DFT results

DFT (r2SCAN) run on NiGaAl in Pnma finished: formation energy from the elements = -0.42 eV per atom
DFT (r2SCAN) run on SrAg2Au10 in Fmmm finished: formation energy from the elements = -0.21 eV per atom
r²SCAN+U run on CuMgMn3O8 in C2/m finished: formation energy from the elements = -1.84 eV per atom
DFT (r2SCAN) run on scheelite SmVO4 finished: formation energy from the elements = -3.26 eV per atom
DFT (r2SCAN) run on Sr4CuAg3 in Pmm2 finished: formation energy from the elements = -0.22 eV per atom
DFT (r2SCAN) run on Li3NpV2Se6 in P-1 finished: formation energy from the elements = -1.37 eV per atom
r²SCAN+U+rVV10 run on KPbVCl6 in P312 finished: formation energy from the elements = -1.60 eV per atom
r²SCAN+rVV10 run on C32H22F2N6NiS4 in P-1 finished: formation energy from the elements = 0.01 eV per atom
DFT (r2SCAN) run on Tl4UO2(CO3)3 in C2/c finished: formation energy from the elements = -1.73 eV per atom
r²SCAN+U run on Cr(Se2O5)(HSeO3) in Pnma finished: formation energy from the elements = -1.19 eV per atom
DFT (r2SCAN) run on Ta5W4 in I4/mmm finished: formation energy from the elements = -0.05 eV per atom
DFT (r2SCAN) run on Mg2InSn3 in P4/mmm finished: formation energy from the elements = -0.01 eV per atom
DFT (r2SCAN) run on C15 LaAl2 finished: formation energy from the elements = -0.54 eV per atom; vs measured: formation enthalpy -36.1 kcal/mol, or -0.522 eV/atom (298 K)
DFT (r2SCAN) run on Ag5Au4 in I4/mmm finished: formation energy from the elements = -0.07 eV per atom
r²SCAN+rVV10 run on Fr2Ga2As2O in C2/m finished: formation energy from the elements = -0.97 eV per atom
r²SCAN+rVV10 run on CsAgIn2Br8 in P-3 finished: formation energy from the elements = -1.09 eV per atom